Computed values

With HSE, we obtain for Ag1 Al2 Ca1 Ga1 in I4mm a calculated band gap of 0.00 eV.
With GGA-PBEsol, we obtain for Br2 Cu1 H4 O2 in C2/m (remark: not the ground state; without LO-TO splitting) a highest zone-center phonon of 3330 cm-1.